formula  case  method  contribution of nitrogen 2p atomic orbitals to the molecular orbital that loses an electron on vertical ionization [%]  contribution of lanthanum 5d atomic orbitals to the molecular orbital that loses an electron on vertical ionization [%]  root-mean-square radius of the orbital emptied on vertical ionisation [Å]
gaseous La(NH2)(OEt)2  name: amidodiethoxolanthanum  ωB97M-V//ωB97X-D3(BJ)  87  8  1.4